Calculated properties

Formula, System, Theory, Remark, Mean length of the stretching bonds [Å]
"SiO₂(101) (α-cristobalite, 4.9 single silanols/nm²)", "band of the symmetric Mo-Cl stretch of Cl bonded to Mo (one mode per cell) at the reacting site after the step O-H* + MoCl5 → O-MoCl4* + HCl, lateral cell size 1.6 nm²", GGA-PBEsol, the product may have lower forms, 2.244